DFT results

r2SCAN meta-GGA gives the (101) surface of Ta$_{6}$Mo$_{5}$Mn (No. 71) (top layer a half-occupied layer of MoMn, then 2 Ta) a local magnetic moment of the topmost Mn atoms of 4.10 Bohr magnetons.